When Ba2CaPb3S6 in C2/m is calculated with hybrid DFT (HSE06) (remark: doubtful: it includes the strain energy of another functional's geometry), the energy of mixing from CaPbS2 and BaPbS2 in the R-3m structure is 10.20 meV/atom.